[r2SCAN] cubic Ni3Si (Pm-3m), γ-line for a rigid shift of 1/2[110] on the (001) plane, d = 1.73 Å between the atomic planes on either side of the cut (remark: not checked against measurements; a lower, probably false magnetic state was set aside): γus (normal relaxation only) = 1638 mJ/m², normalized displacement at the GSFE curve maximum, with atoms relaxed only normal to the fault plane = 0.58, generalised stacking fault energy at complete slip, with relaxation restricted to the normal direction = 608 mJ/m²